Calculated properties

crystal  symmetry  theory  remark  E$_{form}$ [eV/atom]
CuGeSiP$_3$  Cm  DFT-LDA  doubtful: it includes the strain energy of another functional's geometry  -0.2
Pt$_3$Ni$_2$  C2/m  r²SCAN  -  -0.1